Within rev-vdW-DF2, the reaction RuO4(g) + 8 N2H4(g) → Ru(s) + 12 H2(g) + 8 N2(g) + 4 H2O(g) (remark: this method missed its lab check, putting depositions too far uphill) is found to have a reaction energy from total electronic energies of -8.09 eV, a Gibbs free energy of reaction at 200 °C and 1 bar partial pressure of each gas of -20.48 eV, a Gibbs free energy of reaction at 300 °C and 1 bar partial pressure of each gas of -22.40 eV and a Gibbs free energy of reaction at 400 °C and 1 bar partial pressure of each gas of -24.38 eV.